[PBE] NiAs-type titanium monosulfide: N(E) within ~0.2 eV of E_F = 0.610 states/eV per atom, Fermi velocity averaged over the Fermi surface = 2.679 10⁵ m/s, energy relative to the R-3m phase = -88.17 meV atom⁻¹
[vdW-DF-cx] rhombohedral TiMg2GeO6 (space group R3) (remark: doubtful: it includes the strain energy of another functional's geometry): formation enthalpy = -2.7 eV/atom